Relaxed structures from a DFT study of these cases:
- an O vacancy with added F near the interface of Al2O3 on GaN(0001)
- an O vacancy near the interface of Al2O3 on GaN(0001)

They can include metastable forms and reference structures, such as a clean host or a free molecule. Learned potentials proposed many of the starting structures, and made any amorphous part.

A periodic cell (Al52FGa75H4N75O78, charge -1), relaxed in r2SCAN:
285
Lattice="11.4785 0 0 -0.4415 11.47 0 -0.3313 -0.3754 23.6772" pbc="T T T"
N 7.876 5.502 0.026
N 0.798 10.101 0.034
N 8.751 2.457 0.097
N 2.534 4.007 0.087
N 10.966 4.79 0.095
N 4.764 6.268 0.142
N 6.978 8.56 0.135
N 6.55 0.178 0.222
N 0.347 1.69 0.181
N 1.697 7.067 0.234
N 3.917 9.376 0.174
N 10.061 7.836 0.271
N 9.161 10.89 0.274
Ga 5.172 1.488 0.67
Ga 2.168 2.195 0.704
Ga 10.487 3.015 0.748
Ga 7.371 3.741 0.661
Ga 4.326 4.476 0.738
Ga 2.555 10.632 0.736
Ga 8.311 0.735 0.844
Ga 1.23 5.249 0.787
Ga 9.594 6.006 0.782
Ga 6.568 6.754 0.752
Ga 3.498 7.577 0.794
Ga 0.355 8.363 0.817
Ga 5.682 9.831 0.812
Ga 10.971 11.343 0.791
Ga 8.699 9.082 0.871
N 5.201 1.438 2.659
N 2.127 2.196 2.67
N 10.519 2.968 2.703
N 7.414 3.724 2.663
N 4.325 4.487 2.7
N 1.242 5.261 2.728
N 9.631 6.012 2.733
N 6.548 6.785 2.713
N 3.455 7.561 2.734
N 5.666 9.853 2.749
N 2.555 10.621 2.699
N 10.967 11.373 2.732
N 8.303 0.688 2.77
N 0.371 8.33 2.752
N 8.74 9.087 2.794
Ga 3.448 0.931 3.342
Ga 5.658 3.212 3.325
Ga 2.565 3.972 3.347
Ga 7.859 5.496 3.343
Ga 4.78 6.27 3.34
Ga 6.524 0.18 3.364
Ga 0.368 1.694 3.356
Ga 8.746 2.481 3.362
Ga 10.957 4.743 3.372
Ga 1.69 7.042 3.377
Ga 10.076 7.798 3.377
Ga 6.973 8.565 3.393
Ga 3.885 9.355 3.358
Ga 0.812 10.111 3.394
Ga 9.196 10.879 3.393
N 6.538 0.168 5.312
N 3.443 0.922 5.301
N 0.368 1.678 5.312
N 8.764 2.454 5.318
N 5.664 3.209 5.285
N 2.561 3.966 5.302
N 10.961 4.731 5.322
N 7.871 5.504 5.293
N 4.781 6.276 5.289
N 1.684 7.03 5.321
N 10.082 7.795 5.322
N 6.985 8.577 5.334
N 3.885 9.35 5.306
N 0.806 10.097 5.335
N 9.208 10.868 5.34
Ga 5.205 1.431 5.949
Ga 7.43 3.725 5.938
Ga 4.333 4.487 5.913
Ga 6.552 6.781 5.934
Ga 3.456 7.558 5.93
Ga 8.31 0.665 5.959
Ga 2.124 2.186 5.975
Ga 10.534 2.947 5.979
Ga 1.245 5.243 5.967
Ga 9.635 6.01 5.952
Ga 0.365 8.311 5.976
Ga 8.767 9.077 5.969
Ga 5.651 9.855 5.958
Ga 2.563 10.614 5.983
Ga -0.505 11.371 6
N 8.316 0.644 7.911
N 5.196 1.426 7.895
N 2.12 2.177 7.935
N 10.55 2.924 7.94
N 7.443 3.72 7.884
N 4.333 4.491 7.854
N 1.24 5.229 7.922
N 9.637 5.998 7.895
N 6.567 6.792 7.872
N 3.46 7.561 7.864
N 0.373 8.297 7.914
N 8.789 9.071 7.913
N 5.649 9.859 7.904
N 2.553 10.609 7.932
N -0.044 -0.12 7.955
Ga 8.764 2.429 8.527
Ga 5.66 3.217 8.484
Ga 2.59 3.96 8.54
Ga 7.873 5.513 8.539
Ga 4.789 6.286 8.469
Ga 1.707 7.033 8.536
Ga 7 8.591 8.503
Ga 6.534 0.176 8.557
Ga 3.441 0.911 8.602
Ga 0.382 1.639 8.65
Ga 10.936 4.731 8.569
Ga 10.104 7.765 8.584
Ga 3.877 9.336 8.552
Ga 9.224 10.856 8.577
Ga 0.814 10.044 8.653
N 5.668 3.235 10.401
N 4.811 6.301 10.382
N 7.007 8.632 10.433
N 6.516 0.21 10.509
N 8.769 2.422 10.463
N 2.625 3.95 10.5
N 10.91 4.723 10.541
N 7.845 5.512 10.496
N 1.754 6.983 10.452
N 10.095 7.729 10.513
N 3.863 9.341 10.498
N 9.248 10.857 10.529
N 3.42 0.916 10.561
N 0.828 9.969 10.607
N 0.379 1.599 10.664
Ga 7.429 3.704 11.007
Ga 4.405 4.541 11.038
Ga 1.262 5.224 10.993
Ga 8.805 9.06 11.039
Ga 10.506 2.912 11.119
Ga 6.529 6.833 11.056
Ga 3.49 7.53 11.092
Ga 5.648 9.876 11.056
Ga 8.313 0.64 11.166
Ga 5.182 1.505 11.157
Ga 2.545 10.595 11.232
Ga 2.149 2.216 11.257
Ga 9.565 6.016 11.261
Ga -0.471 11.2 11.322
Ga 0.41 8.096 11.451
H 8.368 0.62 12.704
O 7.381 3.398 12.848
O 1.157 5.123 12.833
O 6.547 7.337 12.824
O 4.907 1.966 12.913
O 4.822 4.762 12.863
O 3.825 7.354 12.903
O 9.008 8.955 12.899
O 5.322 9.888 12.87
O 10.389 3.068 13.047
O 1.823 2.598 13.095
O 9.008 6.139 13.109
O 2.573 10.942 13.128
O -0.23 10.649 13.191
Al 5.694 3.351 13.633
Al 8.075 7.652 13.669
Al 0.441 3.755 13.773
Al 0.829 6.593 13.832
Al 5.215 8.245 13.801
Al 8.766 2.917 13.852
Al 4.186 10.78 13.912
Al 3.943 5.886 14.015
Al 10.36 9.277 14.055
Al 1.612 -0.087 14.365
Al 2.73 2.7 14.63
F 0.268 8.139 14.616
O -0.346 5.357 14.74
O 8.586 1.369 14.758
O 2.333 6.269 14.818
Al 9.288 5.753 14.909
O 6.887 8.597 14.864
O 5.436 0.424 15
O 0.275 1.024 15.019
O 3.967 3.97 14.996
O 4.183 9.328 14.951
O 5.045 6.782 15.064
O 9.415 7.65 15.085
O 6.524 3.011 15.218
O 8.957 4.007 15.177
O 9.398 10.266 15.243
O 2.948 1.082 15.261
Al 10.076 0.538 15.364
O 1.201 3.375 15.432
Al 6.928 1.175 15.555
O 7.476 5.914 15.643
O 1.153 10.265 15.659
Al 7.891 9.61 15.953
Al 6.439 7.287 16.125
Al 7.43 4.213 16.288
Al 4.398 0.895 16.463
Al -0.169 4.941 16.516
O 7.197 11.095 16.523
Al 0.55 1.963 16.624
Al 2.305 6.484 16.572
Al 3.968 9.147 16.647
Al 4.352 4.095 16.74
O 10.296 1.29 16.919
O 9.715 5.807 16.901
Al 9.596 7.598 17.015
O 2.486 8.2 16.959
Al 1.036 9.31 17.012
O 7.933 8.273 17.12
O 6.086 1.442 17.174
O 0.727 6.23 17.152
O 3.817 2.487 17.253
O 5.262 8.058 17.335
O 5.933 4.575 17.404
O 10.81 8.883 17.398
O 3.903 10.772 17.421
O -0.204 3.466 17.511
O 3.269 5.307 17.48
O 8.475 3.794 17.758
Al 7.104 0.385 18.048
Al 9.57 2.453 18.021
O 1.48 1.427 18.099
O 1.602 9.922 18.627
Al 9.067 5.34 18.656
O 8.448 1.193 18.758
Al 3.307 2.377 18.942
O 9.701 7.205 18.953
Al 5.057 7.689 19.057
Al 10.272 9.301 19.086
Al 1.51 0.049 19.249
Al 5.9 4.661 19.233
O 5.867 10.794 19.213
O 2.107 3.701 19.312
O 8.673 10.114 19.328
Al 4.032 10.67 19.32
O -0.639 11.019 19.308
Al 0.285 3.446 19.381
Al 2.922 5.341 19.381
O 10.537 2.172 19.535
O 10.68 4.928 19.479
O 4.659 6.031 19.491
O 1.697 6.657 19.549
O 3.747 8.819 19.459
O 3.382 0.668 19.587
Al 9.828 0.485 19.654
O 4.803 3.291 19.676
O 7.557 5.211 19.703
Al 1.94 8.451 19.691
Al -0.18 6.648 19.756
Al 7.091 9.701 19.834
O 6.494 8.101 19.921
O 0.095 8.493 20.059
O 1.553 -0.212 21.166
O 6.726 2.081 21.342
O 0.545 3.604 21.309
O 3.052 5.12 21.311
O 3.954 10.655 21.307
O 9.304 0.619 21.398
O 5.826 4.772 21.521
O 10.793 6.324 21.529
O 2.02 8.698 21.494
O 3.412 2.304 21.571
Al 5.24 2.944 21.555
O 8.962 3.852 21.578
Al 7.622 5.138 21.637
O 7.231 9.771 21.611
Al 3.162 0.487 21.684
O 8.031 6.933 21.713
O 4.833 7.663 21.748
O 10.027 9.277 21.735
Al 0.461 9.631 21.764
Al 8.348 2.129 21.881
Al 2.234 3.644 21.881
Al 10.613 4.525 21.873
Al 4.49 5.907 21.945
Al 6.637 8.079 21.868
Al 3.666 9.03 21.992
Al 9.648 7.53 22.118
Al 8.754 10.478 22.133
H 0.006 1.29 22.837
H 6.255 -0.22 22.878
H 1.355 6.717 22.891
N 5.273 2.869 23.647
N 3.103 0.519 23.655

A periodic cell (Al52FGa75H4N75O78, charge +1), relaxed in r2SCAN:
285
Lattice="11.4785 0 0 -0.4415 11.47 0 -0.3313 -0.3754 23.6772" pbc="T T T"
N 7.864 5.498 0.047
N 0.799 10.085 0.032
N 8.75 2.457 0.116
N 2.537 4.002 0.079
N 10.957 4.789 0.112
N 6.545 0.175 0.223
N 0.344 1.687 0.18
N 4.752 6.265 0.162
N 1.692 7.065 0.249
N 6.966 8.553 0.151
N 3.91 9.366 0.19
N 10.048 7.834 0.309
N 9.156 10.883 0.298
Ga 5.165 1.48 0.67
Ga 2.166 2.192 0.691
Ga 7.364 3.736 0.674
Ga 4.317 4.473 0.749
Ga 2.549 10.627 0.74
Ga 8.304 0.734 0.847
Ga 10.488 3.013 0.757
Ga 1.23 5.245 0.785
Ga 9.586 6.002 0.802
Ga 6.556 6.752 0.769
Ga 3.489 7.574 0.814
Ga 0.35 8.359 0.831
Ga 5.676 9.833 0.817
Ga 10.973 11.339 0.787
Ga 8.685 9.081 0.893
N 5.198 1.456 2.658
N 2.128 2.216 2.66
N 10.518 2.985 2.71
N 7.406 3.742 2.669
N 4.322 4.504 2.707
N 1.243 5.278 2.731
N 6.54 6.801 2.727
N 2.554 10.638 2.705
N 10.969 11.39 2.73
N 8.297 0.706 2.772
N 9.625 6.027 2.751
N 3.452 7.577 2.751
N 0.37 8.346 2.767
N 8.734 9.104 2.813
N 5.661 9.872 2.754
Ga 3.446 0.955 3.331
Ga 0.372 1.714 3.34
Ga 5.651 3.23 3.324
Ga 2.564 3.99 3.342
Ga 7.851 5.513 3.345
Ga 4.775 6.286 3.349
Ga 6.519 0.201 3.359
Ga 8.741 2.5 3.35
Ga 10.959 4.762 3.367
Ga 1.69 7.058 3.379
Ga 10.074 7.818 3.376
Ga 6.964 8.584 3.392
Ga 3.884 9.373 3.357
Ga 0.81 10.131 3.39
Ga 9.193 10.903 3.378
N 6.533 0.207 5.312
N 3.443 0.97 5.293
N 0.375 1.723 5.3
N 8.758 2.494 5.305
N 5.657 3.249 5.286
N 2.564 4.007 5.302
N 10.967 4.771 5.323
N 7.865 5.54 5.297
N 4.778 6.312 5.305
N 1.69 7.069 5.332
N 10.086 7.836 5.333
N 6.98 8.613 5.334
N 3.889 9.383 5.311
N 0.808 10.138 5.341
N 9.205 10.914 5.327
Ga 8.306 0.71 5.94
Ga 5.204 1.476 5.939
Ga 10.526 2.983 5.945
Ga 7.423 3.758 5.923
Ga 4.331 4.524 5.921
Ga 9.63 6.044 5.926
Ga 6.549 6.82 5.929
Ga 3.462 7.596 5.933
Ga 8.759 9.127 5.932
Ga 5.654 9.895 5.947
Ga 2.578 10.664 5.948
Ga -0.07 -0.045 5.962
Ga 2.127 2.235 5.965
Ga 1.253 5.281 5.954
Ga 0.375 8.35 5.957
N -0.054 -0.034 7.925
N 8.316 0.706 7.897
N 5.196 1.487 7.89
N 2.124 2.256 7.937
N 10.537 2.98 7.903
N 7.433 3.764 7.87
N 4.329 4.549 7.872
N 1.255 5.295 7.925
N 9.634 6.051 7.881
N 6.569 6.849 7.876
N 3.469 7.615 7.89
N 0.391 8.361 7.935
N 8.781 9.143 7.884
N 5.659 9.911 7.9
N 2.583 10.684 7.902
Ga 6.536 0.237 8.53
Ga 8.758 2.491 8.514
Ga 5.657 3.273 8.488
Ga 10.949 4.769 8.508
Ga 7.859 5.546 8.498
Ga 4.804 6.333 8.482
Ga 1.732 7.072 8.515
Ga 10.072 7.837 8.47
Ga 7.007 8.648 8.492
Ga 3.893 9.405 8.534
Ga 0.836 10.174 8.522
Ga 9.217 10.924 8.544
Ga 3.445 0.988 8.583
Ga 0.376 1.733 8.61
Ga 2.592 4.031 8.567
N 5.654 3.302 10.41
N 4.83 6.363 10.408
N 10.1 7.825 10.443
N 7.047 8.695 10.436
N 6.52 0.277 10.477
N 3.407 1.004 10.55
N 8.757 2.497 10.454
N 10.927 4.762 10.456
N 7.846 5.55 10.459
N 1.747 7.083 10.542
N 3.885 9.428 10.487
N 0.857 10.147 10.509
N 9.257 10.934 10.503
N 0.379 1.726 10.62
N 2.604 4.074 10.558
Ga 0.393 8.356 10.828
Ga 7.408 3.75 11.048
Ga 9.596 6.034 11.034
Ga 6.576 6.891 11.04
Ga 5.686 9.951 11.032
Ga 8.305 0.718 11.141
Ga 5.189 1.561 11.139
Ga 10.478 2.986 11.136
Ga 4.415 4.603 11.086
Ga 1.212 5.299 11.076
Ga 3.55 7.632 11.104
Ga 8.819 9.165 11.077
Ga -0.033 -0.087 11.222
Ga 2.145 2.31 11.248
Ga 2.594 10.691 11.216
H 8.361 0.664 12.673
O 6.82 7.311 12.816
O 4.888 1.905 12.901
O 7.322 3.439 12.882
O 4.781 4.757 12.929
O 0.687 5.284 12.859
O 9.443 6.253 12.914
O 4.031 7.506 12.871
O 9.234 9.025 12.933
O 5.494 9.938 12.864
O -0.143 10.896 13.03
O 1.803 2.685 13.099
O 10.337 3.03 13.076
O 2.64 10.866 13.126
F 0.153 8.018 13.296
Al 8.357 7.656 13.641
Al 5.568 3.288 13.747
Al -0.427 6.393 13.73
Al 0.404 3.738 13.827
Al 5.468 8.299 13.79
Al 8.678 2.857 13.877
Al 4.063 6.067 13.939
Al 4.282 10.77 13.889
Al 10.637 9.58 14.018
Al 1.647 -0.157 14.335
Al 2.703 2.566 14.649
O 8.575 1.263 14.718
O 2.591 5.937 14.795
O 7.131 8.549 14.839
O 10.948 5.047 14.908
O 4.385 9.339 14.949
O 5.421 0.428 15.021
O 5.254 6.832 14.985
O 0.331 0.878 15.135
O 4.109 3.549 15.052
O 9.699 7.294 15.059
O 6.56 2.888 15.223
O 0.698 9.772 15.201
O 9.467 10.262 15.234
O 2.891 0.898 15.283
O 8.829 3.834 15.303
Al 10.075 0.549 15.385
Al 9.181 5.517 15.396
O 1.214 3.281 15.472
Al 6.942 1.102 15.566
O 7.481 5.788 15.905
Al 8.009 9.602 15.983
Al 6.554 7.282 16.145
Al 7.299 4.021 16.43
Al 2.385 6.449 16.406
Al 4.413 0.854 16.508
O 7.22 11.032 16.544
Al -0.013 4.905 16.626
Al 4.082 9.115 16.629
Al 0.55 1.937 16.683
O 2.558 8.207 16.738
Al 4.246 3.961 16.778
O 10.251 1.408 16.878
O 0.721 6.424 16.87
Al 1.003 9.151 16.852
O 9.79 5.694 17.095
Al 9.728 7.501 17.144
O 8.084 8.193 17.057
O 6.115 1.397 17.198
O 5.354 8.021 17.336
O 3.768 2.359 17.365
O 10.803 8.872 17.411
O 3.929 10.722 17.417
O 5.831 4.419 17.456
O 3.162 5.218 17.473
O -0.082 3.478 17.625
O 8.434 3.741 17.872
Al 7.116 0.325 18.069
O 1.421 1.308 18.093
Al 9.529 2.411 18.1
O 1.553 9.835 18.468
O 8.458 1.12 18.786
Al 9.048 5.261 18.778
O 9.735 7.198 19.021
Al 3.375 2.324 19.092
Al 5.066 7.647 19.058
Al 10.273 9.276 19.12
Al 1.509 -0.047 19.21
O 5.871 10.745 19.226
Al 5.87 4.623 19.278
O 8.662 10.066 19.33
Al 4.055 10.614 19.329
O -0.651 10.977 19.33
O 2.125 3.629 19.395
Al 2.888 5.311 19.371
O 4.627 5.991 19.449
O 3.726 8.772 19.379
Al 0.291 3.396 19.466
O 1.637 6.621 19.472
O 3.377 0.577 19.588
O 10.522 2.136 19.575
O 10.673 4.902 19.586
Al 9.831 0.438 19.706
O 4.841 3.232 19.744
O 7.518 5.21 19.743
Al 1.927 8.424 19.65
Al -0.19 6.639 19.867
O 6.492 8.068 19.933
Al 7.092 9.667 19.871
O 0.111 8.494 20.094
O 1.572 -0.298 21.135
O 3.026 5.126 21.307
O 3.966 10.593 21.303
O 9.3 0.591 21.431
O 6.733 2.049 21.373
O 0.528 3.566 21.355
O 3.394 2.257 21.535
O 5.801 4.763 21.542
O 2.04 8.632 21.469
Al 5.254 2.915 21.606
O 8.945 3.845 21.594
O 10.798 6.329 21.6
O 7.226 9.745 21.635
Al 3.159 0.428 21.675
Al 7.598 5.126 21.688
O 8.025 6.915 21.736
O 4.825 7.636 21.742
O 10.014 9.252 21.747
Al 0.47 9.576 21.764
Al 8.352 2.113 21.907
Al 2.234 3.624 21.87
Al 10.599 4.514 21.894
Al 6.626 8.054 21.892
Al 4.464 5.89 21.975
Al 3.66 8.99 22.017
Al 9.626 7.524 22.166
Al 8.748 10.452 22.164
H -0.006 1.295 22.836
H 6.251 -0.224 22.879
H 1.357 6.721 22.906
N 3.1 0.505 23.645
N 5.262 2.864 23.653

A periodic cell (Al52FGa75H4N75O78, net moment 1 μB), relaxed in r2SCAN:
285
Lattice="11.4785 0 0 -0.4415 11.47 0 -0.3313 -0.3754 23.6772" pbc="T T T"
N 7.863 5.501 0.027
N 0.797 10.091 0.027
N 8.737 2.459 0.099
N 2.527 4.003 0.078
N 10.953 4.79 0.121
N 6.965 8.557 0.145
N 6.54 0.173 0.224
N 0.337 1.69 0.182
N 4.756 6.266 0.158
N 1.686 7.062 0.242
N 3.907 9.365 0.19
N 10.049 7.838 0.276
N 9.16 10.892 0.28
Ga 5.162 1.487 0.671
Ga 2.159 2.192 0.7
Ga 7.355 3.741 0.671
Ga 4.317 4.467 0.743
Ga 2.546 10.628 0.745
Ga 8.299 0.734 0.845
Ga 10.472 3.009 0.761
Ga 1.226 5.242 0.797
Ga 9.575 6.009 0.797
Ga 6.559 6.752 0.769
Ga 3.484 7.569 0.813
Ga 0.345 8.358 0.825
Ga 5.672 9.831 0.826
Ga 10.97 11.341 0.796
Ga 8.687 9.085 0.88
N 5.183 1.442 2.659
N 2.109 2.199 2.666
N 10.494 2.97 2.711
N 7.391 3.729 2.669
N 4.307 4.488 2.705
N 1.224 5.262 2.737
N 9.605 6.017 2.745
N 6.527 6.787 2.727
N 3.434 7.56 2.749
N 2.537 10.622 2.706
N 10.949 11.375 2.736
N 8.28 0.693 2.771
N 0.349 8.331 2.761
N 8.717 9.091 2.802
N 5.646 9.856 2.759
Ga 3.43 0.937 3.339
Ga 5.637 3.213 3.332
Ga 6.502 0.185 3.369
Ga 0.349 1.7 3.351
Ga 8.719 2.484 3.368
Ga 2.548 3.973 3.351
Ga 10.934 4.747 3.373
Ga 7.834 5.497 3.358
Ga 4.76 6.269 3.353
Ga 1.668 7.043 3.385
Ga 10.052 7.803 3.383
Ga 6.949 8.568 3.404
Ga 3.867 9.356 3.366
Ga 0.792 10.113 3.396
Ga 9.171 10.886 3.391
N 6.506 0.174 5.321
N 3.419 0.932 5.3
N 0.339 1.693 5.308
N 8.726 2.462 5.328
N 5.636 3.216 5.297
N 2.537 3.974 5.311
N 10.927 4.741 5.326
N 7.835 5.508 5.312
N 4.753 6.281 5.308
N 1.653 7.037 5.336
N 10.046 7.802 5.336
N 6.95 8.583 5.348
N 3.861 9.351 5.319
N 0.775 10.105 5.344
N 9.166 10.879 5.339
Ga 4.309 4.492 5.925
Ga 3.428 7.561 5.934
Ga 11.371 -0.081 5.972
Ga 8.271 0.676 5.969
Ga 5.178 1.441 5.954
Ga 2.096 2.194 5.968
Ga 10.495 2.956 5.97
Ga 7.395 3.73 5.959
Ga 1.212 5.243 5.959
Ga 9.597 6.012 5.954
Ga 6.521 6.789 5.952
Ga 0.329 8.318 5.966
Ga 8.726 9.091 5.963
Ga 5.622 9.866 5.969
Ga 2.543 10.626 5.963
N -0.108 -0.089 7.928
N 8.263 0.658 7.932
N 5.162 1.44 7.909
N 2.085 2.189 7.936
N 10.498 2.942 7.934
N 7.398 3.729 7.918
N 4.309 4.503 7.877
N 1.197 5.233 7.93
N 9.586 6.004 7.911
N 6.529 6.809 7.904
N 3.416 7.562 7.888
N 0.319 8.313 7.934
N 8.733 9.09 7.918
N 5.609 9.876 7.93
N 2.533 10.625 7.921
Ga 8.725 2.438 8.548
Ga 5.621 3.218 8.518
Ga 2.563 3.97 8.53
Ga 4.758 6.293 8.486
Ga 1.659 7.025 8.491
Ga 10.017 7.777 8.537
Ga 6.955 8.611 8.529
Ga 3.843 9.343 8.547
Ga 0.774 10.113 8.543
Ga 6.486 0.195 8.59
Ga 3.412 0.929 8.59
Ga 0.33 1.668 8.619
Ga 10.888 4.732 8.566
Ga 7.824 5.518 8.566
Ga 9.17 10.873 8.576
N 4.768 6.324 10.422
N 8.734 2.43 10.492
N 5.617 3.228 10.458
N 2.601 3.978 10.495
N 7.795 5.523 10.544
N 1.643 7 10.477
N 10.019 7.743 10.523
N 6.965 8.661 10.472
N 3.815 9.324 10.513
N 0.781 10.067 10.52
N 9.19 10.87 10.53
N 6.441 0.239 10.568
N 3.378 0.92 10.565
N 0.325 1.622 10.62
N 10.856 4.724 10.552
Ga 0.311 8.276 10.915
Ga 7.388 3.697 11.047
Ga 1.194 5.184 10.979
Ga 4.379 4.557 11.074
Ga 6.495 6.864 11.092
Ga 3.422 7.52 11.053
Ga 8.744 9.106 11.114
Ga 5.593 9.898 11.095
Ga 8.258 0.656 11.196
Ga 5.091 1.529 11.224
Ga 2.087 2.223 11.192
Ga 10.473 2.913 11.163
Ga 2.518 10.599 11.194
Ga 9.53 5.995 11.278
Ga -0.547 11.274 11.289
H 8.332 0.567 12.732
O 1.165 5.133 12.838
O 7.345 3.266 12.868
O 4.989 4.82 12.86
O 3.301 7.069 12.893
O 6.53 7.429 12.863
O 5.215 9.935 12.911
O 1.83 2.538 13.009
O 9.073 8.919 12.951
O 4.629 2.067 13.051
O 10.443 3.026 13.091
O 9.044 6.128 13.137
F 0.475 7.84 13.132
O -0.301 10.66 13.094
O 2.496 10.781 13.082
Al 1.677 6.636 13.55
Al 5.695 3.353 13.725
Al 8.128 7.62 13.706
Al 8.796 2.892 13.858
Al 0.55 3.732 13.882
Al 5.392 8.449 13.951
Al 4.067 10.901 14.014
Al 4.124 5.788 14.103
Al 10.436 9.292 14.179
Al 1.091 11.109 14.269
Al 2.987 2.415 14.367
O 8.666 1.356 14.775
O 4.133 3.913 14.948
O -0.287 5.049 14.903
Al 9.459 5.7 14.884
O 6.983 8.665 14.899
O 5.599 0.435 14.992
O 2.511 6.08 14.971
O 5.113 6.917 15.009
O 4.197 9.399 15.017
O 3.158 0.716 15.123
O 8.894 4.028 15.14
O 9.704 7.661 15.093
O 0.447 0.756 15.18
O 0.663 9.579 15.2
O 6.578 2.99 15.265
O 1.516 3.088 15.346
O 9.398 10.306 15.269
Al 10.163 0.555 15.393
Al 7.04 1.196 15.608
O 7.53 5.987 15.599
Al 7.95 9.668 16.024
Al 6.521 7.321 16.169
Al 7.461 4.26 16.265
Al 4.541 0.841 16.486
Al 0.709 2.006 16.607
O 7.259 11.124 16.61
Al 4.351 4.027 16.734
Al -0.161 5.068 16.656
Al 2.339 6.472 16.656
Al 4.036 9.146 16.72
O 10.383 1.488 16.841
O 9.7 5.821 16.93
O 2.545 8.212 16.864
Al 0.942 9.102 16.891
Al 9.643 7.602 17.033
O 0.671 6.519 17.061
O 7.978 8.258 17.1
O 6.148 1.455 17.22
O 3.836 2.4 17.192
O 5.932 4.6 17.366
O 5.316 8.036 17.359
O 10.733 8.953 17.426
O 0.06 3.561 17.514
O 3.228 5.218 17.507
O 3.988 10.766 17.461
O 8.51 3.825 17.753
Al 9.592 2.485 18.025
Al 7.153 0.413 18.117
O 1.581 1.39 18.087
O 1.552 9.868 18.458
Al 9.058 5.367 18.686
O 8.519 1.223 18.762
Al 3.281 2.314 18.892
O 9.707 7.225 18.979
Al 5.078 7.685 19.091
Al 10.273 9.328 19.124
Al 1.55 -0.012 19.202
Al 5.898 4.653 19.21
O 8.683 10.147 19.343
O 5.914 10.825 19.272
O -0.618 11.043 19.304
Al 0.325 3.492 19.393
O 2.143 3.658 19.371
O 10.708 4.966 19.422
Al 2.954 5.301 19.424
O 3.751 8.834 19.395
Al 4.104 10.675 19.374
O 10.596 2.208 19.5
O 4.666 6.026 19.466
O 1.713 6.642 19.496
O 3.415 0.622 19.59
O 4.793 3.284 19.629
Al 1.951 8.454 19.646
Al 9.88 0.526 19.684
O 7.545 5.216 19.699
Al -0.177 6.667 19.785
O 6.513 8.118 19.933
Al 7.121 9.711 19.876
O 0.124 8.504 20.052
O 1.594 -0.27 21.126
O 6.732 2.086 21.314
O 0.539 3.645 21.312
O 3.06 5.122 21.319
O 3.983 10.626 21.322
O 9.33 0.64 21.409
Al 5.237 2.936 21.545
O 5.815 4.764 21.513
O 10.786 6.322 21.533
O 2.047 8.668 21.462
O 3.423 2.286 21.566
O 8.967 3.86 21.571
Al 7.61 5.136 21.649
O 7.253 9.77 21.64
Al 3.175 0.468 21.683
O 8.026 6.929 21.716
O 4.834 7.654 21.73
O 10.036 9.273 21.714
Al 0.486 9.605 21.764
Al 8.342 2.139 21.892
Al 2.24 3.632 21.87
Al 10.609 4.528 21.922
Al 6.64 8.08 21.892
Al 4.494 5.9 21.976
Al 3.668 9.012 22.021
Al 9.637 7.531 22.128
Al 8.777 10.489 22.143
H -0.015 1.292 22.838
H 6.244 -0.232 22.88
H 1.351 6.71 22.899
N 3.095 0.509 23.649
N 5.266 2.866 23.639
